monoclinic Ga2Al3NP4 in Cm, (100)-plane biaxial strain: -1% by GFN1-xTB (tight binding) → energy difference ΔE with respect to the unstrained lattice 1.816 meV/atom, mean in-plane normal stress in the tension-positive convention -1.494 GPa
zinc-blende gallium antimonide, uniaxially strained by +1.5% along [110] by LDA → energy difference ΔE with respect to the unstrained lattice 1.650 meV/atom, σ (uniaxial, tension positive) 1.236 GPa
cubic Mg3ZnO4 in Pm-3m, applied [001]–[110] shear of +0.75% by rigid-ion Morse (force field) → energy difference ΔE with respect to the unstrained lattice 0.181 meV/atom, shearing stress 0.821 GPa
BN in P-6m2, +2.25% shear strain between [1-100] and [0001] by vdW-DF-cx → energy difference ΔE with respect to the unstrained lattice 0.117 meV/atom, shearing stress 0.207 GPa
trigonal Sc2Ge2Te5 in P-3m1, uniaxial ε_[11-20] = +2.4%, ε⊥ = 0 by rev-vdW-DF2 → energy difference ΔE with respect to the unstrained lattice 3.661 meV/atom, σ (uniaxial, tension positive) 1.730 GPa
monoclinic Pt2IrNiSi4 in Pm, uniaxial ε_[001] = +3%, ε⊥ = 0 by PET-MAD-S 1.6 (machine-learned potential) → energy difference ΔE with respect to the unstrained lattice 10.07 meV/atom, σ (uniaxial, tension positive) 7.374 GPa
trigonal WMoSe3Te in P3m1, uniaxially strained by -4.5% along [1-100] by PBE+D3(BJ) → energy difference ΔE with respect to the unstrained lattice 25.04 meV/atom, σ (uniaxial, tension positive) -8.738 GPa
tetragonal CaSrO4 in I422, uniaxial ε_[001] = +3%, ε⊥ = 0 by vdW-DF2 → energy difference ΔE with respect to the unstrained lattice 8.208 meV/atom, σ (uniaxial, tension positive) 6.312 GPa
monoclinic Ga2PAs in Cm, (010)-plane biaxial strain: +1.2% by MACE-MPA-0 (machine-learned potential) → energy difference ΔE with respect to the unstrained lattice 2.392 meV/atom, mean in-plane normal stress in the tension-positive convention 1.414 GPa
zinc-blende gallium(III) nitride, uniaxial ε_[001] = +2.4%, ε⊥ = 0 by PET-OMAD-S (machine-learned potential) → energy difference ΔE with respect to the unstrained lattice 5.219 meV/atom, σ (uniaxial, tension positive) 6.094 GPa
Cd4SSe2Te in Pm, -2% biaxial strain in the (001) plane by LDA → energy difference ΔE with respect to the unstrained lattice 5.208 meV/atom, mean in-plane normal stress in the tension-positive convention -1.478 GPa
orthorhombic Ta2NbW3 in Cmmm, (001)-plane biaxial strain: +1% by PET-OMAD-S (machine-learned potential) → energy difference ΔE with respect to the unstrained lattice 2.612 meV/atom, mean in-plane normal stress in the tension-positive convention 2.541 GPa